Calculated properties

- monoclinic Na2PbIn2O6 in C2/m, (131) surface: r2SCAN surface energy γ 0.73 J m⁻²
- tetragonal ScZnGa2 in P4/mmm, (101) surface: LDA surface energy γ 1.63 J m⁻²
- famatinite-type In0.25Ga0.75P, (102) surface: r2SCAN surface energy γ 0.84 J m⁻²
- tetragonal Sr2NiWO6 in I4/m, (101) surface: r2SCAN+U (remark: may be polar) surface energy γ 1.83 J m⁻²
- orthorhombic Nb6Si5 in Ibam, (031) surface: r2SCAN surface energy γ 2.16 J m⁻²
- MnAl2O4 spinel in Fd-3m, (100) surface: r2SCAN+U surface energy γ 1.50 J m⁻²
- Ti3SbH in Pm-3m, (111) surface: r2SCAN surface energy γ 1.31 J m⁻²
- cubic Mn3Al in Fm-3m, (100) surface: r2SCAN surface energy γ 1.73 J m⁻²
- Li3Sb17S27 in P1, (001) surface: r2SCAN+rVV10 surface energy γ 0.26 J m⁻²
- orthorhombic Ti5B6 in Cmmm, (010) surface: r2SCAN+rVV10 surface energy γ 2.43 J m⁻²
- rhombohedral HfNi6Si4 in R-3m, (11-23) surface: r2SCAN surface energy γ 1.96 J m⁻²
- hR24-WB3 in R-3m, (10-11) surface: r2SCAN+rVV10 surface energy γ 3.18 J m⁻²